Calculated properties

Compound; System; Theory; Remark; In 1s binding energy shift without final-state effects, relative to the In average in the defect-free film [eV]; Initial-state In 1s core-level shift (CLS) from the same atom's binding energy in the pristine structure [eV]
amorphous In-Zn-O with In:Zn = 2:1; "In atom (bonded to 6 O; 2.95 Å from the defect) at interstitial H (charge -1; as a hydroxyl; nearest metals In at 2.2 Å, In at 2.5 Å, Zn at 2.5 Å, In at 2.9 Å and Zn at 3.2 Å)"; r²SCAN; "not checked against measurements; a learned potential made the glass; it may ionize in a larger cell; metals trap two of the electrons, and in HSE06 such forms are almost never as stable as charge +1; without the cell's charged background, about 0.2 eV higher per unit of positive charge; with the core hole its sign may differ"; -0.28; 0.24
amorphous-phase InGaZnO₄; "In atom (bonded to 5 O; to 6 O without the defect; 2.47 Å from the defect) at an O vacancy holding one H (charge -1; as H on metal; the missing O was bonded to 1 In, 2 Ga and 1 Zn; nearest metals Zn at 1.9 Å, Ga at 1.9 Å, In at 2.5 Å, Ga at 2.9 Å and Ga at 3.1 Å)"; r²SCAN; "not checked against measurements; a learned potential made the glass; it may ionize in a larger cell; metals trap two of the electrons, and in HSE06 such forms are almost never as stable as charge +1; includes a lasting rearrangement of the glass; without the cell's charged background, about 0.2 eV higher per unit of positive charge; with the core hole its sign may differ"; -0.20; 0.05
amorphous In-Ga-O with In:Ga = 2:1; "In atom (bonded to 5 O; 3.51 Å from the defect) at an O vacancy holding one H (charge -1; as H on metal; the missing O was bonded to 2 In and 1 Ga; nearest metals Ga at 1.8 Å, In at 2.0 Å, In at 2.4 Å, In at 3.4 Å and In at 3.5 Å)"; r²SCAN; "not checked against measurements; a learned potential made the glass; it may ionize in a larger cell; metals trap two of the electrons, and in HSE06 such forms are almost never as stable as charge +1; includes a lasting rearrangement of the glass; without the cell's charged background, about 0.2 eV higher per unit of positive charge; with the core hole its sign may differ"; 0.39; 0.06
amorphous In-Ga-O with In:Ga = 3:1; "In atom (bonded to 6 O; 2.94 Å from the defect) at an O vacancy holding two H (charge +2; as one H on metal and a hydroxyl; the missing O was bonded to 4 In; nearest metals In at 2.2 Å, In at 2.2 Å, In at 2.2 Å, In at 2.7 Å and In at 3.8 Å)"; r²SCAN; "not checked against measurements; a learned potential made the glass; without the cell's charged background, about 0.2 eV higher per unit of positive charge; with the core hole its sign may differ"; 0.10; 0.31
amorphous phase of In-Ga-Zn-O with 2:1:3 cation stoichiometry; "In atom (bonded to 4 O; 3.44 Å from the defect) at interstitial H (charge -1; as H on metal; nearest metals Zn at 1.9 Å, In at 1.9 Å, Zn at 2.1 Å, Zn at 2.2 Å and In at 3.4 Å)"; r²SCAN; "not checked against measurements; a learned potential made the glass; usually not the lowest form at this charge; includes a lasting rearrangement of the glass; without the cell's charged background, about 0.2 eV higher per unit of positive charge; with the core hole its sign may differ"; 0.63; -0.11
amorphous In-Zn oxide (In:Zn = 1:1); "In atom (neighbours O at 2.16, 2.21, 2.23, 2.25 and 2.32 Å; H at 1.80 Å; nearest metal Zn at 2.98 Å; 1.8 Å from the defect) at interstitial H (charge -1; as H on metal; nearest metals In at 1.8 Å, In at 2.7 Å, Zn at 2.9 Å, In at 2.9 Å and Zn at 3.5 Å)"; r²SCAN; "not checked against measurements; a learned potential made the glass; the structure isn't a minimum in HSE06; usually not the lowest form at this charge; without the cell's charged background, about 0.2 eV higher per unit of positive charge; with the core hole its sign may differ"; -0.24; -0.52
amorphous In-Ga-O with In:Ga = 1:2; "In atom (bonded to 5 O; 3.17 Å from the defect) at interstitial H (charge -1; as H on metal; nearest metals Ga at 1.6 Å, Ga at 2.0 Å, Ga at 2.9 Å, Ga at 3.0 Å and In at 3.1 Å)"; r²SCAN; "not checked against measurements; a learned potential made the glass; usually not the lowest form at this charge; without the cell's charged background, about 0.2 eV higher per unit of positive charge; with the core hole its sign may differ"; 0.30; -0.10
amorphous In-Zn-O with In:Zn = 5:1; "In atom (bonded to 6 O; to 5 O without the defect; 2.80 Å from the defect) at interstitial H (charge +1; as a hydroxyl; nearest metals Zn at 2.5 Å, Zn at 2.5 Å, In at 2.7 Å, In at 2.7 Å and In at 2.8 Å)"; r²SCAN; "not checked against measurements; a learned potential made the glass; without the cell's charged background, about 0.2 eV higher per unit of positive charge; with the core hole its sign may differ"; 0.20; -0.06